{"compound": "L12 FePd3", "method": "PBEsol", "average volume per atom [A^3/atom]": 14.0}
{"compound": "ScAg2Zn", "space_group": "Fm-3m", "method": "PET-OMAD-S (machine-learned potential)", "K_0 [GPa]": 96}
{"compound": "Ru2AlCu", "space_group": "R-3m", "system": "cell parameters taken from Ru2NiCu", "method": "HISS", "remark": "doubtful", "electronic DOS in a window of about ±0.2 eV centered on the Fermi energy [states/eV per atom]": 0.329}
{"compound": "InTaO4", "space_group": "C2/m", "system": "+1.5% axial strain along [010] at fixed cross-section", "method": "HSE06", "theoretical lowest direct band-gap energy E_dir [eV]": 5.623, "strain energy [meV/atom]": 3.111, "σ_uniaxial (tensile > 0) [GPa]": 4.591}
{"compound": "Sc2Pt3Al", "space_group": "R-3m", "method": "HSE06", "heat of formation [eV per atom]": -1.32}
{"compound": "ZrSi2C3", "space_group": "Imm2", "method": "HSE06", "average volume per atom [A^3/atom]": 12.1}
{"compound": "ScGa2AlN4", "space_group": "P-42m", "method": "mTASK", "average electron effective mass [m0]": 0.26}
{"compound": "Sc2GaN3", "space_group": "Cmcm", "method": "HSE06", "average volume per atom [A^3/atom]": 10.7}
{"compound": "CaAs2", "space_group": "P21/m", "method": "PET-OMat-S (machine-learned potential)", "min. optical phonon freq. at Γ (imag. as negative) [cm⁻¹]": 62.04}
{"compound": "Ru2PtAl3", "space_group": "Cmmm", "method": "PBEsol", "theoretical band-gap energy [eV]": 0.00}
{"compound": "RuPt", "space_group": "Pmma", "system": "cell parameters taken from RuRh", "method": "PBEsol", "electronic DOS in a window of about ±0.2 eV centered on the Fermi energy [states/eV per atom]": 1.381, "average Fermi velocity [10⁵ m/s]": 3.366, "ħω_p (directional average) [eV]": 6.610, "ρ_0λ averaged over transport directions [10⁻¹⁶ Ω m²]": 5.242}
{"compound": "SbGaSO6", "space_group": "P312", "method": "MACE-MPA-0 (machine-learned potential)", "heat of formation [eV per atom]": -1.26}
{"compound": "Mg2SnSiN4", "space_group": "I-42m", "system": "-3% [100] uniaxial strain", "method": "PET-OMat-S+D3(BJ) (machine-learned potential)", "average volume per atom [A^3/atom]": 12.0}
{"compound": "RbScCdBr6", "space_group": "P312", "method": "PBEsol", "K_0 [GPa]": 13}
{"compound": "KLiZnO2", "space_group": "P3m1", "method": "LDA", "hole eff. mass (directional harmonic avg.) [m0]": 1.068}
{"compound": "CaTl2O2", "space_group": "R-3m", "method": "LDA", "hole eff. mass (directional harmonic avg.) [m0]": 0.619}
{"compound": "NiPdAg2O4", "space_group": "P2/m", "method": "PBE0", "theoretical band-gap energy [eV]": 2.31}
{"compound": "LiTlI2", "space_group": "Cmcm", "method": "LDA", "min. optical phonon freq. at Γ (imag. as negative) [cm⁻¹]": -32.91}
{"compound": "Rb4SiCN4", "space_group": "C2/m", "method": "r²SCAN", "average electron effective mass [m0]": 0.62}
{"compound": "NbCu2Ag", "space_group": "P4/mmm", "method": "PET-OMAD-S (machine-learned potential)", "elastic stiffness coefficient c44 [GPa]": 81.77, "Poisson's ratio (Voigt–Reuss–Hill average)": 0.357, "longitudinal sound velocity v_l (polycrystalline) [km s⁻¹]": 4.566, "transverse sound velocity v_t of the polycrystalline aggregate [km s⁻¹]": 2.154, "Θ_D (elastic) [K]": 297.4}
{"compound": "KNaCu2Se2", "space_group": "P-3m1", "method": "LDA", "Θ_D (elastic) [K]": 288.0}
{"compound": "LiCuSc2Se4", "space_group": "I-42m", "system": "applied [100]–[001] shear of +1.8%", "method": "vdW-DF2", "strain energy [meV/atom]": 0.410, "shear component of the stress tensor [GPa]": 0.268}
{"compound": "SrCaRh4Sn4", "space_group": "Cmmm", "method": "PBEsol", "average volume per atom [A^3/atom]": 21.7}
{"compound": "LiScC", "space_group": "F-43m", "method": "r²SCAN", "average volume per atom [A^3/atom]": 12.5}